DFT results

crystal, symmetry, method, cell volume per atom [A^3/atom]
RePd2PtO6, Cmmm, OFR2, 11
YPdAg4, R3m, optB86b-vdW, 19